Q: What does rev-vdW-DF2//r2SCAN+rVV10 give for the reaction GeH2(g) → GeH2* (addition to dangling bonds; the Ge atom bridges the two sites) at neighbouring atoms of two dimers in one row (bare Si and bare Si) on clean Si(001)-2x1 (surface supercell of 2.36 nm²) (remark: not checked against measurements; one of the step's bonds has already formed)?
A: The adsorption energy of the reactant before it reacts (negative values mean binding) is -2.65 eV.

Task: estimate the RPBE//r2SCAN+rVV10 result for the etch step (*O)3Si(OCH3) + H2O(g) → (*O)3Si(OH) + CH3OH(g) (H2O replacing OCH3) on α-cristobalite SiO2(101) with 4.9 single silanols per nm² (1.63 nm² cell) (remark: not checked against measurements).
Answer: ΔE_ads prior to reaction (< 0 when bound) -0.35 eV, reaction energy from separated reactants to separated products -0.11 eV, reaction energy from separated reactants to separated products at the most favorable site found -0.09 eV, adsorbed product complex energy with respect to the isolated reactants -0.34 eV and E_des of the gaseous product 0.23 eV